Simulation summary

We ran HISS on HfTi2V6Mn3 [Immm] (-3.6% biaxial strain in the (001) plane) and found that its calculated band gap is 0.0 eV.